Calculated properties

formula	system	method	remark	mean bond distance between the germanium atom and its first neighbours [Å]	shortest Ge nearest-neighbor distance [Å]	longest bond length around Ge [Å]	displacement Δr of Ge relative to the host lattice site [Å]	magnetic moment per dopant atom [μ_B]	mean bond distance between the atom to be replaced and its first neighbours in the perfect host crystal [Å]
P6₃mc phase of GaN with 2.08% of its nitrogen atoms replaced by germanium (9.2×10²⁰ cm⁻³)	periodic dopant array, charge state q = 0, cell fixed to the undoped r2SCAN lattice, local symmetry 3m	r2SCAN	not checked against measurements	2.252	2.233	2.259	0.05	1	1.948